DFT results

Crystal	Space group	Case	Method	out-of-plane strain normal to (0001) [%]
AlGa2ScO6	R3	-0.75% (0001) biaxial strain	GGA-PBEsol	0.590
TiMoTe4	P-6m2	+1.5% biaxial strain in the (0001) plane	rev-vdW-DF2	-0.973